DFT results

Within transition-state theory on rev-vdW-DF2//r2SCAN+rVV10, the reaction Mo(CO)6 → Mo(CO)5* + CO* at a full inhibitor layer of butylphosphonic acid (bound by BuPO3H2 → PC4H10O3* + ½ H2; 5.6 per nm²) on clean TiN(100) surface (supercell area 1.78 nm², p_gas = 10 Pa) (remark: not checked against measurements; a surface atom is drawn up, over an unknown barrier; from a constrained structure, not a true saddle; its electronic state is in doubt; with estimated vibrations) is found to have a log10 of the rate constant of the reaction from the adsorbed state in s⁻¹ (250 °C) of -76.8. Within transition-state theory on rev-vdW-DF2//r2SCAN+rVV10, the reaction TaCl5 → TaCl4* + Cl* at a full inhibitor layer of (dimethylamino)trimethylsilane (bound by SiMe3(NMe2) → SiC5H14N* + ½ H2; 1.9 per nm²), less one molecule per cell, on Ru (0001), bare (supercell area 1.57 nm², p_gas = 10 Pa) (remark: not checked against measurements; an unconfirmed saddle; with estimated vibrations) is found to have a Arrhenius activation energy of the reaction from the adsorbed state (400 °C) of 0.28 eV, a log10 of the rate constant of the reaction from the adsorbed state in s⁻¹ (400 °C) of 11.1, a log10 of the reverse rate constant in s⁻¹ (400 °C) of 11.2 and a log10 of the forward rate per site in s⁻¹, ignoring the reverse reaction (400 °C) of 4.0. The reaction C4H12NSi* → CH3* + C3H9NSi* at a full inhibitor layer of bis(dimethylamino)dimethylsilane (bound by SiMe2(NMe2)2 → SiC4H12N* + C2H6N*; 1.3 per nm²) on W (110), bare (in-plane cell area 1.48 nm²) was studied in transition-state theory on optB88-vdW//r2SCAN+rVV10 (remark: r2SCAN+rVV10 missed its lab check on layers' densities and losses; faster ways of decomposing weren't searched; the product can fall back, so it assumes a further step that takes 1 s; the products may lie far above their lowest places; with estimated vibrations), where its log10 of the net rate per site in s⁻¹, ignoring competing reactions (150 °C) equals -5.7, its log10 of the net rate per site in s⁻¹, ignoring competing reactions (250 °C) equals -4.7, its log10 of the net rate per site in s⁻¹, ignoring competing reactions (350 °C) equals -4.1 and its log10 of the net rate per site in s⁻¹, ignoring competing reactions (450 °C) equals -3.6. Tricarbonyl(trimethylenemethane)ruthenium adsorbed on a full inhibitor layer of octylphosphonic acid (bound by OctPO3H2 + OH* → PC8H18O3* + H2O; 4.1 per nm²), less one molecule per cell, on OH-terminated amorphous SiO2 (4.1 OH nm⁻²) (supercell area 1.45 nm², p_gas = 10 Pa) was studied in transition-state theory on rev-vdW-DF2//r2SCAN+rVV10 (remark: not checked against measurements; one patch of a glass that a learned potential made; the reference layer relaxed to a lower form; the slab has a lower form; with estimated vibrations), where its log10 of the equilibrium fractional coverage by the intact molecule, ignoring reactions (250 °C) equals -9.5. Within r2SCAN+rVV10, the reaction Ru(tmm)(CO)3 → RuC7H6O3* (in which the surface's O-H bond parts; Ru(tmm)(CO)3 = tricarbonyl(trimethylenemethane)ruthenium) at a full inhibitor layer of (dimethylamino)trimethylsilane (bound by SiMe3(NMe2) + H* → SiC3H9* + C2H7N; 3.1 per nm²), less one molecule per cell, on hydroxylated m-HfO2(-111) (2.3 terminal OH/nm², 2.3 bridging OH/nm²) (in-plane cell area 1.31 nm²) (remark: the reference layer relaxed to a lower form) is found to have a Bader charge of the reacting O atom at the transition state of -1.21 e, a Bader charge of the reacting H atom at the transition state of 0.61 e and a Bader charge of the reacting C atom at the transition state of 1.06 e. Within optB88-vdW//r2SCAN+rVV10, the reaction Ru(EtCp)2 → C14H17Ru* + H* (by C-H scission; Ru(EtCp)2 = bis(ethylcyclopentadienyl)ruthenium) at a full inhibitor layer of aniline (bound by aniline → C6H6N* + ½ H2; 3.9 per nm²), less one molecule per cell, on Cu (100), bare (in-plane cell area 1.01 nm²) (remark: not checked against measurements; crowded by its periodic images; the inhibitors move aside, over an unknown barrier) is found to have an activation barrier (from the adsorbed state) of 1.51 eV.